Computed values

Within r²SCAN, MnTiSi [Pnma, #62] is found to have a largest atom-resolved magnetic moment of 2.90 μB, a saturation magnetization of 0.00 T, a spin polarization ratio at the Fermi energy (absolute value) of 0.00 % and a magnetic energy difference ΔE = E_other − EFM (lowest-energy other order) of -81 meV per magnetic atom.